Calculated properties

[r2SCAN on r2SCAN+rVV10 geometries] bare non-crystalline InGaZnO4, Cl atom (in Cl3Si; bonded to Si, and to Zn of the surface) of reacted SiCl4 (split into Cl3Si (on O and Zn) and Cl (on Ga)), 0.86 nm⁻² coverage (remark: one small patch, and a learned potential made the glass; other products may be lower): Bader charge of Cl (ground state) = -0.71 e, Bader charge of Cl (with the core hole, counting its charge) = 0.00 e, adsorbate's gain of Bader electrons with the core hole (which overstates the charge transfer) = 0.19